Calculated properties

Calculations on BaCu2GaS4 in I-42m with HSE06 yield a near-Fermi-level density of states (DOS, window half-width ≈ 0.4 eV) of 0.333 states/eV per atom.
Calculations on BaSrZn2Sn2 in P-3m1 with r²SCAN+SOC yield a near-Fermi-level density of states (DOS, window half-width ≈ 0.2 eV) of 0.194 states/eV per atom.
Calculations on cadmium on the indium site in In2GeSiO7 in #8 (substituted fraction x = 1/6) with PET-OMat-S (machine-learned potential) yield a substitutional energy of 2.37 eV.
With rVV10, we obtain for a neutral sulfur vacancy defect (site 3 of 3) in Hf4S3Se3Te2 in #1 (relative to the pure elements, supercell of 24 atoms) (remark: doubtful: it relaxed to a cell whose proportions differ from the given one's by over 8%) a formation energy E_f of 4.40 eV.
With PBEsol, we obtain for Ta10Nb3 in #2 (remark: without LO-TO splitting) a highest-frequency Γ mode without LO–TO splitting of 189 cm-1.
Calculations on CsRb2Au3As2 in #166 with HSE06 yield a C44 of 9.85 GPa, a Poisson's ratio (Voigt–Reuss–Hill average) of 0.307, a longitudinal wave velocity of the polycrystalline aggregate of 2.091 km/s, a speed of sound (shear waves, polycrystal) of 1.103 km/s and a Debye temperature derived from elastic moduli of 115.9 K.
Calculations on a BaPtZn(11-20) slab in #187 (13.2 Å thin film) with r2SCAN (remark: doubtful) yield a near-Fermi-level density of states (DOS, window half-width ≈ 0.2 eV) of 0.355 states/eV per atom.
Calculations on iridium on the copper site in triclinic copper tungstate (substituted fraction x = 1/4) with r2SCAN (remark: not the ground state) yield a near-Fermi-level density of states (DOS, window half-width ≈ 0.4 eV) of 0.201 states/eV per atom, a spin polarization near the Fermi level of -86.92 %, a total spin moment per cell of 2 μ_B and a largest on-site spin moment of 0.571 μ_B.
Calculations on a neutral Ca vacancy in CaScGa in P4/nmm (24-atom cell) with r²SCAN+SOC yield a near-Fermi-level density of states (DOS, window half-width ≈ 0.4 eV) of 0.770 states/eV per atom.
Calculations on neutral interstitial tin in Sr2PdNi3Sn4 in #115 (relative to the pure elements, supercell of 30 atoms) with r²SCAN+rVV10 (remark: doubtful: it includes the strain energy of another functional's geometry) yield a formation energy E_f of 1.53 eV.
Calculations on platinum on the iridium site (next to 4 Ir and 4 Ni) in La2Ir5Ni5 in #47 (substituted fraction x = 1/10) with HSE06 yield a substitutional energy of -0.45 eV.
Calculations on a TaV2Co5(100) slab in #139 (3.6 Å thin film) with BEEF-vdW yield a near-Fermi-level density of states (DOS, window half-width ≈ 0.2 eV) of 1.318 states/eV per atom.
Calculations on a neutral fluorine vacancy defect in Rb2TeO2F4 in #87 (relative to the pure elements, supercell of 36 atoms) with HSE06 (remark: doubtful: it includes the strain energy of another functional's geometry) yield a formation energy E_f of 3.97 eV.
Calculations on Hf5Te4 in #87 with AM05 yield a near-Fermi-level density of states (DOS, window half-width ≈ 0.4 eV) of 0.584 states/eV per atom.
Calculations on Cs2AgPbCl6 in #87 with optPBE-vdW yield a near-Fermi-level density of states (DOS, window half-width ≈ 0.4 eV) of 0.155 states/eV per atom.
With r2SCAN, we obtain for a neutral tellurium vacancy defect in Cu3SiTe4 in #121 (supercell of 32 atoms) a mean outward NN displacement Δr around the defect of 0.413 Å and a maximum atomic displacement in the host lattice of 0.620 Å.
With PBEsol, we obtain for an YNiSiN(100) slab in #129 (5.4 Å thin film) (remark: doubtful) a near-Fermi-level density of states (DOS, window half-width ≈ 0.2 eV) of 0.471 states/eV per atom.
Calculations on bromine on the tellurium site (site 2 of 3) in K2Sb2SeTe3 in #1 (substituted fraction x = 1/12) with r2SCAN yield an a of 6.719 Å, a lattice parameter b of 6.949 Å, a c of 7.620 Å, a mean distance between the dopant and its 4 nearest neighbours of 3.231 Å and a ΔV_atom/V_atom of -2.798 %.
Calculations on the (110) surface of La3AuS6 in P-1 (10.7 Å film) with EV93 (remark: doubtful: the cells may differ in a second way, such as a distortion that only some of them made, so their differences needn't come from the stated change) yield an electron affinity χ of 4.06 eV.
Calculations on La2AgIn3 in #156 with r2SCAN yield an a of 4.917 Å, a c of 7.982 Å, a theoretical density of 7.254 g cm⁻³, a mean nearest-neighbor separation of 3.037 Å and a minimum distance between any two atoms of 2.880 Å.
With HSE06, we obtain for an AgAuCuSn(001) slab in #11 (10.4 Å thin film) (remark: doubtful: it includes the strain energy of another functional's geometry) a surface energy per unit area of 0.59 J/m^2.
Calculations on Hf3TaMn2Au18 in #107 with N12 (remark: doubtful: it includes the strain energy of another functional's geometry) yield an alloy formation enthalpy from the P4/mmm parent compounds Hf2MnAu9 and Ta2MnAu9 of -0.882 meV per atom.
Calculations on TaCoNi in #107 with PET-OMat-S (machine-learned potential) yield an E_form of -0.22 eV per atom.
Calculations on Ca2CoNiO2 in #121 with HISS yield a net spin moment of 0.17 Bohr magnetons per atom.
Calculations on TaPd in #123 with HISS yield a calculated band gap E_g of 0.00 eV.
Calculations on a neutral aluminum vacancy defect (site 4 of 4) in InGaAl4P6 in #156 (relative to the pure elements, supercell of 48 atoms) with r2SCAN yield a formation energy E_f of 5.11 eV.
With HISS, we obtain for the (11-20) surface of Cs2LiIrBr6 in P-3m1 (14.9 Å film) an ionization energy of 6.69 eV.
Calculations on a CeIrSb(010) slab in #62 (4.5 Å thin film) with MS-B86bl yield a workfunction of 2.70 eV.
With HSE06, we obtain for Ca2TiPt3Si4 in #21 a near-Fermi-level density of states (DOS, window half-width ≈ 0.4 eV) of 0.368 states/eV per atom.
With rev-vdW-DF2, we obtain for TaWS3Se in #8 a near-Fermi-level density of states (DOS, window half-width ≈ 0.4 eV) of 0.493 states/eV per atom.
Calculations on Co4PdPt2Mn2 in #12 with HSE06 (remark: doubtful: it includes the strain energy of another functional's geometry) yield an alloy formation enthalpy from the C2/m parent compounds Co4Pd3Mn2 and Co4Pt3Mn2 of -7.164 meV per atom.
Calculations on Hf2WIrO8 in #65 with HSE06 yield a calculated largest energy gap near the Fermi level of 1.321 eV, a calculated HOMO-LUMO gap of 1.321 eV and a largest on-site spin moment of 0.557 μ_B.